Computed values

Task: estimate the r²SCAN result for an In atom (neighbours O at 2.04, 2.06, 2.11, 2.23 and 2.29 Å; nearest metal In at 3.19 Å; 2.81 Å from the defect) at interstitial H (charge 0; as H on metal; nearest metals In at 2.1 Å, In at 2.7 Å, In at 2.8 Å, Zn at 3.0 Å and In at 3.4 Å) in amorphous InGaZnO4 of low density (5.53 g/cm³) (remark: a learned potential made the glass; this method's Ga and In couplings were 30 to 70% too small in two measured radicals; the isotropic part lacks core polarization; this form is never the stable one in HSE06).
Answer: A_iso(¹¹⁵In) -56.3 MHz, ¹¹⁵In hyperfine interaction along the principal axis of weakest coupling -53.8 MHz, middle eigenvalue of the In-115 hyperfine matrix (ordered by magnitude) -57.3 MHz and largest-magnitude principal value of the ¹¹⁵In hyperfine tensor -57.7 MHz

Q: What does HSE06 on r2SCAN geometries give for an In atom (neighbours O at 2.04, 2.05, 2.05 and 2.09 Å; nearest metal Zn at 3.24 Å; 4.51 Å from the defect) at an O vacancy (charge +1; the missing O was bonded to 1 In, 1 Ga and 2 Zn; nearest metals Ga at 1.7 Å, Zn at 2.3 Å, In at 2.4 Å, Zn at 2.5 Å and Zn at 3.3 Å) in amorphous In-Ga-Zn-O (In:Ga:Zn = 4:1:1) (remark: not checked against measurements; a learned potential made the glass; it may ionize in a larger cell; this method's Ga and In couplings were 30 to 70% too small in two measured radicals; the isotropic part lacks core polarization; this form is never the stable one in HSE06)?
A: The A_iso(¹¹⁵In) is 46.5 MHz, the ¹¹⁵In hyperfine interaction along the principal axis of weakest coupling is 45.1 MHz, the middle eigenvalue of the In-115 hyperfine matrix (ordered by magnitude) is 45.3 MHz and the largest-magnitude principal value of the ¹¹⁵In hyperfine tensor is 49.2 MHz.

Q: What does HSE06 on r2SCAN geometries give for an In atom (neighbours O at 2.10, 2.11, 2.18, 2.21 and 2.32 Å; nearest metal In at 3.09 Å; 2.02 Å from the defect) at an O vacancy (charge +1; the missing O was bonded to 2 In and 1 Ga; nearest metals Ga at 1.7 Å, In at 2.0 Å, In at 2.1 Å, In at 3.1 Å and Ga at 3.2 Å) in amorphous In-Ga-Zn-O (In:Ga:Zn = 4:2:3) (remark: not checked against measurements; a learned potential made the glass; this method's Ga and In couplings were 30 to 70% too small in two measured radicals; the isotropic part lacks core polarization; this form is never the stable one in HSE06)?
A: The A_iso(¹¹⁵In) is 660 MHz, the ¹¹⁵In hyperfine interaction along the principal axis of weakest coupling is 624 MHz, the middle eigenvalue of the In-115 hyperfine matrix (ordered by magnitude) is 627 MHz and the largest-magnitude principal value of the ¹¹⁵In hyperfine tensor is 730 MHz.

Task: estimate the r²SCAN result for an In atom (neighbours O at 2.08, 2.14, 2.26 and 2.32 Å; H at 2.01 Å; nearest metal Ga at 2.96 Å; 2.01 Å from the defect) at an O vacancy holding one H (charge 0; as H on metal; the missing O was bonded to 1 In, 1 Ga and 1 Zn; nearest metals Ga at 1.8 Å, In at 2.1 Å, Zn at 2.5 Å, Ga at 2.9 Å and Zn at 3.1 Å) in amorphous In-Ga-Zn-O (In:Ga:Zn = 1:2:1) (remark: not checked against measurements; a learned potential made the glass; it may ionize in a larger cell; this method's Ga and In couplings were 30 to 70% too small in two measured radicals; the isotropic part lacks core polarization; this form is never the stable one in HSE06).
Answer: A_iso(¹¹⁵In) 2118 MHz, ¹¹⁵In hyperfine interaction along the principal axis of weakest coupling 2072 MHz, middle eigenvalue of the In-115 hyperfine matrix (ordered by magnitude) 2075 MHz and largest-magnitude principal value of the ¹¹⁵In hyperfine tensor 2208 MHz

Q: What does r²SCAN give for an In atom (neighbours O at 2.07, 2.10, 2.12, 2.15 and 2.29 Å; nearest metal In at 3.21 Å; 3.31 Å from the defect) at an O vacancy holding one H (charge 0; as H on metal; the missing O was bonded to 2 In, 1 Ga and 1 Zn; nearest metals In at 2.0 Å, In at 2.0 Å, In at 2.6 Å, In at 3.3 Å and Ga at 3.5 Å) in amorphous In-Ga-Zn-O (In:Ga:Zn = 5:1:3) (remark: not checked against measurements; a learned potential made the glass; the structure isn't a minimum in HSE06; it may ionize in a larger cell; this method's Ga and In couplings were 30 to 70% too small in two measured radicals; the isotropic part lacks core polarization; this form is never the stable one in HSE06)?
A: The A_iso(¹¹⁵In) is 176 MHz, the ¹¹⁵In hyperfine interaction along the principal axis of weakest coupling is 174 MHz, the middle eigenvalue of the In-115 hyperfine matrix (ordered by magnitude) is 175 MHz and the largest-magnitude principal value of the ¹¹⁵In hyperfine tensor is 179 MHz.

Task: estimate the LAK on r2SCAN geometries result for an In atom (neighbours O at 2.07, 2.11 and 2.17 Å; nearest metal Zn at 2.95 Å; 1.64 Å from the defect) with the most spin in its sphere at an O vacancy (charge +1; the missing O was bonded to 1 In, 1 Ga and 2 Zn; nearest metals In at 1.6 Å, Zn at 2.3 Å, Zn at 2.5 Å, Ga at 2.7 Å and Zn at 3.5 Å) in amorphous In-Ga-Zn oxide (In:Ga:Zn = 1:1:2) (remark: not checked against measurements; a learned potential made the glass; the isotropic part lacks core polarization; this form is never the stable one in HSE06).
Answer: A_iso(¹¹⁵In) 5407 MHz, ¹¹⁵In hyperfine interaction along the principal axis of weakest coupling 5290 MHz, middle eigenvalue of the In-115 hyperfine matrix (ordered by magnitude) 5293 MHz and largest-magnitude principal value of the ¹¹⁵In hyperfine tensor 5638 MHz

Q: What does HSE06 on r2SCAN geometries give for an In atom (neighbours O at 2.08, 2.09, 2.13, 2.14, 2.33 and 2.64 Å; nearest metal Ga at 3.02 Å; 4.97 Å from the defect) at an O vacancy (charge +1; the missing O was bonded to 1 In and 2 Zn; nearest metals Zn at 1.6 Å, In at 2.0 Å, Zn at 2.5 Å, Zn at 3.3 Å and Zn at 3.4 Å) in amorphous In-Ga-Zn oxide (In:Ga:Zn = 2:1:3) (remark: not checked against measurements; a learned potential made the glass; the structure isn't a minimum in HSE06; it may ionize in a larger cell; this method's Ga and In couplings were 30 to 70% too small in two measured radicals; the isotropic part lacks core polarization; this form is never the stable one in HSE06)?
A: The A_iso(¹¹⁵In) is 81.8 MHz, the ¹¹⁵In hyperfine interaction along the principal axis of weakest coupling is 79.3 MHz, the middle eigenvalue of the In-115 hyperfine matrix (ordered by magnitude) is 79.8 MHz and the largest-magnitude principal value of the ¹¹⁵In hyperfine tensor is 86.3 MHz.

Q: What does r²SCAN give for an In atom (neighbours O at 2.01, 2.07, 2.07 and 2.25 Å; nearest metal Zn at 3.16 Å; 2.31 Å from the defect) at an O vacancy (charge +1; the missing O was bonded to 1 In, 1 Ga and 1 Zn; nearest metals Ga at 1.6 Å, In at 2.3 Å, Zn at 2.6 Å, Ga at 3.4 Å and Zn at 3.5 Å) in amorphous In-Ga-Zn oxide (In:Ga:Zn = 2:1:1) (remark: not checked against measurements; a learned potential made the glass; this method's Ga and In couplings were 30 to 70% too small in two measured radicals; the isotropic part lacks core polarization; this form is never the stable one in HSE06)?
A: The A_iso(¹¹⁵In) is 230 MHz, the ¹¹⁵In hyperfine interaction along the principal axis of weakest coupling is 199 MHz, the middle eigenvalue of the In-115 hyperfine matrix (ordered by magnitude) is 202 MHz and the largest-magnitude principal value of the ¹¹⁵In hyperfine tensor is 289 MHz.

Task: estimate the LAK on r2SCAN geometries result for an In atom (neighbours O at 2.09, 2.09, 2.18, 2.20 and 2.22 Å; nearest metal Zn at 2.96 Å; 4.6 Å from the defect) at interstitial H (charge 0; as H on metal; nearest metals Zn at 1.6 Å, Zn at 1.7 Å, Zn at 2.8 Å, In at 2.9 Å and Zn at 3.4 Å) in amorphous indium-zinc oxide (1:3 In:Zn) (remark: a learned potential made the glass; the structure isn't a minimum in HSE06; the isotropic part lacks core polarization; this form is never the stable one in HSE06).
Answer: A_iso(¹¹⁵In) -42.8 MHz, ¹¹⁵In hyperfine interaction along the principal axis of weakest coupling -42.1 MHz, middle eigenvalue of the In-115 hyperfine matrix (ordered by magnitude) -42.5 MHz and largest-magnitude principal value of the ¹¹⁵In hyperfine tensor -43.8 MHz

Task: estimate the HSE06 on r2SCAN geometries result for an In atom (neighbours O at 2.08, 2.09 and 2.10 Å; nearest metal Zn at 3.19 Å; 1.75 Å from the defect) with the most spin in its sphere at an O vacancy (charge +1; the missing O was bonded to 4 In; nearest metals In at 1.7 Å, In at 2.4 Å, In at 2.5 Å, In at 2.8 Å and Zn at 3.6 Å) in amorphous indium-zinc oxide (2:1 In:Zn) (remark: not checked against measurements; a learned potential made the glass; it may ionize in a larger cell; this method's Ga and In couplings were 30 to 70% too small in two measured radicals; the isotropic part lacks core polarization; this form is never the stable one in HSE06).
Answer: A_iso(¹¹⁵In) 3912 MHz, ¹¹⁵In hyperfine interaction along the principal axis of weakest coupling 3823 MHz, middle eigenvalue of the In-115 hyperfine matrix (ordered by magnitude) 3826 MHz and largest-magnitude principal value of the ¹¹⁵In hyperfine tensor 4088 MHz

Q: What does LAK on r2SCAN geometries give for an In atom (neighbours O at 2.11, 2.12, 2.14 and 2.19 Å; nearest metal Zn at 3.08 Å; 1.71 Å from the defect) with the most spin in its sphere at an O vacancy (charge +1; the missing O was bonded to 4 In; nearest metals In at 1.7 Å, In at 2.2 Å, In at 2.3 Å, In at 2.4 Å and Zn at 3.7 Å) in amorphous In-Ga-Zn-O (In:Ga:Zn = 5:1:6) (remark: not checked against measurements; a learned potential made the glass; it may ionize in a larger cell; the isotropic part lacks core polarization; this form is never the stable one in HSE06)?
A: The A_iso(¹¹⁵In) is 2442 MHz, the ¹¹⁵In hyperfine interaction along the principal axis of weakest coupling is 2386 MHz, the middle eigenvalue of the In-115 hyperfine matrix (ordered by magnitude) is 2395 MHz and the largest-magnitude principal value of the ¹¹⁵In hyperfine tensor is 2546 MHz.

Q: What does LAK on r2SCAN geometries give for an In atom (neighbours O at 2.12, 2.16, 2.17, 2.22, 2.24 and 2.27 Å; nearest metal Zn at 3.23 Å; 4.0 Å from the defect) at interstitial H (charge 0; as H on metal; nearest metals Zn at 1.9 Å, In at 2.0 Å, Ga at 2.6 Å, In at 2.9 Å and Zn at 3.0 Å) in amorphous In-Ga-Zn oxide (In:Ga:Zn = 3:1:2) (remark: a learned potential made the glass; the structure isn't a minimum in HSE06; the isotropic part lacks core polarization; this form is never the stable one in HSE06)?
A: The A_iso(¹¹⁵In) is -50.0 MHz, the ¹¹⁵In hyperfine interaction along the principal axis of weakest coupling is -49.5 MHz, the middle eigenvalue of the In-115 hyperfine matrix (ordered by magnitude) is -49.6 MHz and the largest-magnitude principal value of the ¹¹⁵In hyperfine tensor is -50.9 MHz.